Calculated properties

trigonal Ge4Rh in #152, Al substitutional on Ge (Al(Ge)) (site 1 of 3), sublattice concentration 1/24 by DFT (r2SCAN) -> electronic density of states near the Fermi level (within about 0.4 eV) 0.237 states/eV per atom
rhombohedral C2CuNZr4 in #166, neutral Cu-site vacancy (V(Cu)), 32-site supercell by hybrid DFT (HSE06) -> electronic density of states near the Fermi level (within about 0.4 eV) 0.412 states/eV per atom
orthorhombic AlFe2MnNb2 in #63 by rev-vdW-DF2 -> electronic density of states near the Fermi level (within about 0.4 eV) 0.956 states/eV per atom, spin polarization near the Fermi level 25.02 %, maximum local spin moment 1.503 μ_B
hexagonal Cu2Rh3Y in #191, Hf substitutional on Y (Hf(Y)), sublattice concentration 1/6 by hybrid DFT (HSE06) (remark: doubtful: it relaxed to a cell whose proportions differ from the given one's by over 8%) -> electronic density of states near the Fermi level (within about 0.4 eV) 0.323 states/eV per atom
Tl2InTiCl6 in R-3 by DFT (PBEsol) -> electronic density of states near the Fermi level (within about 0.4 eV) 0.409 states/eV per atom, spin polarization near the Fermi level 96.00 %, maximum local spin moment 0.824 μ_B
tetragonal Be2PbSb4Sn in #82 by hybrid DFT (HSE06) -> electronic density of states near the Fermi level (within about 0.4 eV) 0.052 states/eV per atom
orthorhombic CSTi3 in #63, neutral C-site vacancy (V(C)), 30-site supercell by MGGAC -> electronic density of states near the Fermi level (within about 0.4 eV) 0.474 states/eV per atom
TiV2Mn in Immm by v2-sregTM -> electronic density of states near the Fermi level (within about 0.4 eV) 1.018 states/eV per atom
tetragonal Cu4Nb4Si4Ta in #87 by DFT (PBEsol) -> electronic density of states near the Fermi level (within about 0.4 eV) 0.327 states/eV per atom
A15 Mo3Sn in Pm-3n, Mn substituting for Sn, 1 in 8 by mBEEF -> electronic density of states near the Fermi level (within about 0.4 eV) 0.555 states/eV per atom, spin polarization near the Fermi level -1.30 %, net magnetic moment of the simulation cell (spin only) 3.492 μ_B, maximum local spin moment 3.552 μ_B
cubic CaPPt in #198, neutral N in an interstitial position (N(i)), 24-site supercell by mBEEF -> electronic density of states near the Fermi level (within about 0.4 eV) 0.346 states/eV per atom
hexagonal B2In3Rh6Sn2 in #189, neutral antisite In on the Rh sublattice (In(Rh)), 26-site supercell by hybrid DFT (HSE06) -> electronic density of states near the Fermi level (within about 0.4 eV) 0.227 states/eV per atom
monoclinic Ag5InSn in #15, neutral antisite Sn on the In sublattice (Sn(In)), 28-site supercell by DFT (PBEsol) -> electronic density of states near the Fermi level (within about 0.4 eV) 0.260 states/eV per atom
orthorhombic CuMgSb in #62, Mn substitutional on Cu (Mn(Cu)), sublattice concentration 1/8 by hybrid DFT (HSE06) -> electronic density of states near the Fermi level (within about 0.4 eV) 0.139 states/eV per atom, spin polarization near the Fermi level -39.18 %, net magnetic moment of the simulation cell (spin only) 4.433 μ_B, maximum local spin moment 4.248 μ_B
delta′-NTi2, W substitutional on Ti (W(Ti)), sublattice concentration 1/20 by HISS -> electronic density of states near the Fermi level (within about 0.4 eV) 0.329 states/eV per atom
orthorhombic ordered Hf5.5Zr0.5FeNi in #38 by DFT (PBEsol) -> electronic density of states near the Fermi level (within about 0.4 eV) 1.024 states/eV per atom, energy of mixing ΔE_mix (reference states: Hf6FeNi and Zr6FeNi, both in space group I4/mmm) -3.82 meV atom⁻¹
triclinic La6P2Se3Sn in #2, neutral P-site vacancy (V(P)), 36-site supercell by DFT (r2SCAN) -> electronic density of states near the Fermi level (within about 0.4 eV) 0.426 states/eV per atom
tetragonal Ca3Cu in #123 by HSEsol -> electronic density of states near the Fermi level (within about 0.4 eV) 0.752 states/eV per atom
tetragonal Mo2TaTi in #123 by DFT (PBEsol) -> electronic density of states near the Fermi level (within about 0.4 eV) 1.165 states/eV per atom
tetragonal Au2LaY3 in #123 by DFT (LDA) -> electronic density of states near the Fermi level (within about 0.4 eV) 1.034 states/eV per atom
tetragonal AsPt8Sc2 in #123, Ge substitutional on As (Ge(As)), sublattice concentration 1/4 by hybrid DFT (HSE06) -> electronic density of states near the Fermi level (within about 0.4 eV) 0.321 states/eV per atom
trigonal HfNbTa in #156, neutral antisite Nb on the Ta sublattice (Nb(Ta)), 27-site supercell by rMS-RPBEl -> electronic density of states near the Fermi level (within about 0.4 eV) 1.282 states/eV per atom
orthorhombic Ga2SnY5 in #69, neutral Y-site vacancy (V(Y)) (3-fold site), 32-site supercell by DFT (LDA) -> electronic density of states near the Fermi level (within about 0.4 eV) 0.988 states/eV per atom
tetragonal FeIn2Rh4Zn in #123, neutral Rh-site vacancy (V(Rh)), 32-site supercell by DFT (r2SCAN) -> electronic density of states near the Fermi level (within about 0.4 eV) 0.339 states/eV per atom, spin polarization near the Fermi level -24.64 %, net magnetic moment of the simulation cell (spin only) 17.24 μ_B, maximum local spin moment 3.485 μ_B
Al4N2PAs in P3m1 by DFT (PBEsol) -> electronic density of states near the Fermi level (within about 0.4 eV) 0.062 states/eV per atom
hexagonal AuMgSc in #189, Ag substitutional on Au (Ag(Au)) (next to 3 Mg and 6 Sc), sublattice concentration 1/9 by r²SCAN+SOC -> electronic density of states near the Fermi level (within about 0.4 eV) 0.748 states/eV per atom
MnAl in Pm-3m, W substituting for Al, 12.5% W by DFT (PBEsol) -> electronic density of states near the Fermi level (within about 0.4 eV) 0.929 states/eV per atom, spin polarization near the Fermi level -76.61 %, net magnetic moment of the simulation cell (spin only) 12.03 μ_B, maximum local spin moment 1.562 μ_B
CaPdAl6 in P4/mmm, Cu substituting for Pd, 1 in 4 by optB88-vdW -> electronic density of states near the Fermi level (within about 0.4 eV) 0.277 states/eV per atom
TaNb5V2C4 in Pm by HSE03 -> electronic density of states near the Fermi level (within about 0.4 eV) 0.331 states/eV per atom
orthorhombic CoLa2O4, neutral O-site vacancy (V(O)) (6-fold site), 28-site supercell by DFT (r2SCAN) -> electronic density of states near the Fermi level (within about 0.4 eV) 0.141 states/eV per atom, spin polarization near the Fermi level -73.53 %, net magnetic moment of the simulation cell (spin only) 9.937 μ_B, maximum local spin moment 2.519 μ_B
tetragonal La2Rh4Sb3Zr in #115 by r²SCAN+SOC -> electronic density of states near the Fermi level (within about 0.4 eV) 0.692 states/eV per atom
HfTi3C3N in R3m, Bi substituting for Hf, 1 in 4 by DFT (r2SCAN) -> electronic density of states near the Fermi level (within about 0.4 eV) 0.162 states/eV per atom